First-principles data

1. Hg<sub>5</sub>S<sub>2</sub>Se<sub>2</sub>Te (space group C222, No. 21): TPSS (remark: doubtful: it includes the strain energy of another functional's geometry) E<sub>rel</sub> (reference: Imm2 ordering, 29% unlike pairs) -0.188 meV/atom
2. In<sub>7</sub>P<sub>5</sub>As<sub>2</sub> (space group Imm2, No. 44), Imm2 chemical order, 43% hetero-pairs: GFN1-xTB (tight binding) E<sub>rel</sub> (reference: Imm2 ordering, 29% unlike pairs) -3.530 meV/atom